{"formula": "cubic GaNbTi₂", "sg": "Fm3̄m, #225", "xc": "r2SCAN", "mean atomic volume [A^3/atom]": 16.3}
{"formula": "CaBi2TeSe3", "sg": "C2/m", "xc": "r2SCAN", "mean atomic volume [A^3/atom]": 31.6}
{"formula": "Mo2SiO5", "sg": "R-3", "xc": "r2SCAN", "mean atomic volume [A^3/atom]": 11.8}
{"formula": "monoclinic GaBa₂Se₃", "sg": "C2/m, #12", "xc": "r2SCAN", "mean atomic volume [A^3/atom]": 34.7}
{"formula": "monoclinic Mo₂TiN₄", "sg": "C2/m, #12", "xc": "r2SCAN", "mean atomic volume [A^3/atom]": 10.7}
{"formula": "orthorhombic Ru₁₆TaSi₁₅", "sg": "Pmmm, #47", "xc": "r2SCAN", "mean atomic volume [A^3/atom]": 12.6}
{"formula": "orthorhombic Zn₂Mn₃Ge₅", "sg": "Cmcm, #63", "xc": "r2SCAN", "mean atomic volume [A^3/atom]": 17.3}
{"formula": "monoclinic MoAsO₄", "sg": "Cc, #9", "xc": "r2SCAN+U", "mean atomic volume [A^3/atom]": 11.3}